According to PBEsol ΔSCF on r2SCAN+rVV10 geometries, a Co atom (bonded to 6 C, and to 3 Ir of the surface) of intact adsorbed CoCp2 on bare Ir(111) surface (areal coverage of 0.98 per square nanometer) (remark: not checked against measurements; partly dissociated, with a bond stretched by over 18%; may be in another magnetic state; less sure for a transition metal in a compound) has a core-level Co 2p3/2 binding-energy shift (relative to Co bonded to 7 C in gaseous CoCp(CO)2, after adding the adsorbate-free surface's work function) of -2.48 eV.
At the PBEsol ΔSCF on r2SCAN+rVV10 geometries level, a surface Co atom (bonded to 7 Si, and to Br of the adsorbate; 0.5 Å below the adsorbate-free surface's top heavy atom; one of 2 alike) beside intact adsorbed TiBr4 on (111)-oriented CoSi2 with a bare surface ending in the atomic planes Si, Co, Si (areal coverage of 0.91 per square nanometer) (remark: its lab check passed, but had no case like this; partly dissociated, with a bond stretched by over 18%; at best metastable, as a reacted form is lower) shows a Co 2p3/2 core-level shift with respect to the substrate line of -0.31 eV.
According to RPBE ΔSCF on r2SCAN+rVV10 geometries, a surface Co atom (bonded to 9 Co, and to C and O of the adsorbate; level with the adsorbate-free surface's top heavy atom; one of 3 alike) beside intact adsorbed tricarbonyl(1,3-cyclohexadiene)ruthenium on bare Co(0001) (coverage 1.19 per nm²) (remark: its lab check passed, but had no case like this; about the mean of a spin-split line) has a Co 2p3/2 core-level shift with respect to the substrate line of -0.11 eV.
At the PBEsol ΔSCF on r2SCAN+rVV10 geometries level, a Co atom (bonded to 7 C, and to W of the surface) of intact adsorbed CoCp(CO)2 on bare W(110) surface (areal coverage of 0.88 per square nanometer) (remark: not checked against measurements; at best metastable, as a reacted form is lower; less sure for a transition metal in a compound) shows a core-level Co 2p3/2 binding-energy shift (relative to Co bonded to 7 C in gaseous CoCp(CO)2, after adding the adsorbate-free surface's work function) of -2.22 eV.
According to r2SCAN ΔSCF on r2SCAN+rVV10 geometries, a Co atom (in C2CoNO3; bonded to N and 2 C, and to O of the surface) of the adsorbed product of the step Co(CO)3(NO) → Co(CO)2(NO)* + CO on hydroxylated monoclinic HfO2(-111), with 2.3 terminal OH and 2.3 bridging OH per nm² (coverage 0.76 per nm²) (remark: not checked against measurements; the product may have lower forms; less sure, as electrons probably drifted into a level that the hole pulls down; less sure for a transition metal in a compound) has a Co 2p3/2 core-level binding energy shift ΔE_B referenced to Co coordinated by N and 3 C in the free Co(CO)3(NO) molecule of -1.98 eV and a cobalt 2p3/2 shift, final-state (screening) part, relative to Co bonded to N and 3 C in gaseous Co(CO)3(NO) of -1.09 eV.
According to r2SCAN ΔSCF on r2SCAN+rVV10 geometries, a Co atom (in C11H10Co2O5; bonded to 4 C, and to Pt of the surface) of the adsorbed product of the step CCTBA → CO* + C11H10Co2O5* (CCTBA dissociates at its Co-C bond) on bare Pt(111) surface (areal coverage of 0.94 per square nanometer) (remark: not checked against measurements; the program warned about the relaxation's electronic state; the product may have lower forms; less sure for a transition metal in a compound) has a core-level Co 2p3/2 binding-energy shift (relative to Co bonded to 5 C and Co in gaseous CCTBA, after adding the adsorbate-free surface's work function) of -1.95 eV, an initial-state part of the Co 2p3/2 shift (relative to Co bonded to 5 C and Co in gaseous CCTBA, after adding the adsorbate-free surface's work function) of 0.34 eV and a final-state (screening) part of the Co 2p3/2 shift (relative to Co bonded to 5 C and Co in gaseous CCTBA, after adding the adsorbate-free surface's work function) of -2.29 eV.